Computed values

## OH-terminated amorphous SiO2 (4.1 OH nm⁻²), band of the bend of OH bonded to Si (mixed with the Si-O stretch of OH bonded to Si; the 2nd highest in wavenumber of 3 such; one mode per cell) at the reacting site before the step O-H* + O-Hf(OH)3* → (O)2Hf(OH)2* + H2O (earlier: HfCl4 binds at O-H and loses Cl as HCl, then H2O replaces the grafted group's Cl with OH, releasing HCl (three times)), cell covering 1.5 square nanometres
r2SCAN+rVV10 results
remark: not checked against measurements; one small patch, and a learned potential made the glass
infrared intensity (per cell, field normal to the surface): 4.8 km/mol